DFT results

Hg4SeTe3 (R3m) (-4.5% biaxial strain in the (0001) plane) was studied in DFT-PBEsol, where its strain-induced change in total energy equals 32.90 meV atom⁻¹ and its average in-plane normal stress (+ tensile, − compressive) equals -3.552 GPa. Within WC, Cu₂CN₂ (I4/mmm, tetragonal) (-1.5% (100) biaxial strain) is found to have a strain-induced change in total energy of 3.229 meV atom⁻¹ and an average in-plane normal stress (+ tensile, − compressive) of -2.647 GPa. Ag₃Cu₃Sn₂ (Pmm2, orthorhombic) (+1.5% (100) biaxial strain) was studied in DFT-r2SCAN (remark: doubtful), where its strain-induced change in total energy equals 1.776 meV atom⁻¹. Within DFT-PBEsol, In6PNAs4 (Pmm2) (+2.4% biaxial strain in the (001) plane, other dimensions held) is found to have a strain-induced change in total energy of 11.73 meV atom⁻¹ and an average in-plane normal stress (+ tensile, − compressive) of 3.041 GPa. MgZnO2 (R3m) (-2.4% biaxial strain in the (0001) plane) was studied in revPBE+D3, where its strain-induced change in total energy equals 10.05 meV atom⁻¹ and its average in-plane normal stress (+ tensile, − compressive) equals -5.495 GPa. Within optB88-vdW, ZrSSe (P3m1, trigonal) (ε_[112̄0] = -1.2%, uniaxial) is found to have a strain-induced change in total energy of 1.301 meV atom⁻¹ and a longitudinal stress in uniaxial tension (+) or compression (−) of -1.446 GPa. Within non-SCC DFTB (tight binding), β-quartz SiO₂ (-1.2% (0001) biaxial strain) is found to have a strain-induced change in total energy of 1.616 meV atom⁻¹ and an average in-plane normal stress (+ tensile, − compressive) of -1.653 GPa. Within PET-OMat-S+D3(BJ) (machine-learned potential), HgFeAl4Se8 (F-43m) (+2.25% biaxial strain in the (001) plane) is found to have a strain-induced change in total energy of 4.415 meV atom⁻¹ and an average in-plane normal stress (+ tensile, − compressive) of 1.383 GPa. GaAl2PAs2 (P3m1) (+2% biaxial strain in the (0001) plane) was studied in WC, where its strain-induced change in total energy equals 8.894 meV atom⁻¹ and its average in-plane normal stress (+ tensile, − compressive) equals 3.163 GPa. Within Stillinger-Weber (force field), an ultrathin sheet of W₂S₃Se (in-plane ε_xx = ε_yy = +2%) is found to have a strain-induced change in total energy of 10.69 meV atom⁻¹ and an avg. in-plane σ_2D (tension > 0) of 2.818 N/m. MoGeSi (I4mm) (+1.5% biaxial strain in the (001) plane) was studied in DFT (LDA), where its strain-induced change in total energy equals 8.570 meV atom⁻¹ and its average in-plane normal stress (+ tensile, − compressive) equals 6.546 GPa. An ultrathin sheet of HfTiS₄ (in-plane ε_xx = ε_yy = +2%) was studied in PET-OMat-S (machine-learned potential), where its strain-induced change in total energy equals 8.164 meV atom⁻¹ and its avg. in-plane σ_2D (tension > 0) equals 1.724 N/m. Within DFT (LDA), Ba₄PbSn₅O₁₅ (P4/mmm, tetragonal) (shear strain of +2.25% between the [100] and [001] directions) is found to have a strain-induced change in total energy of 2.019 meV atom⁻¹ and a shear stress σ_s of 2.128 GPa. Within MACE-MPA-0 (machine-learned potential), InGaAl2O6 (R3) (+2.4% biaxial strain in the (0001) plane, other dimensions held) is found to have a strain-induced change in total energy of 17.26 meV atom⁻¹ and an average in-plane normal stress (+ tensile, − compressive) of 10.79 GPa. Within DFT (LDA), Li₂HfO₃ (C2/m, monoclinic) (+1% (001) biaxial strain) is found to have a strain-induced change in total energy of 2.000 meV atom⁻¹ and an average in-plane normal stress (+ tensile, − compressive) of 3.544 GPa. Within PET-MAD-S 1.6 (machine-learned potential), Hf₃TiN₄ (R3̄m, rhombohedral) (+0.8% (101̄0) biaxial strain) is found to have a strain-induced change in total energy of 1.841 meV atom⁻¹ and an average in-plane normal stress (+ tensile, − compressive) of 3.285 GPa.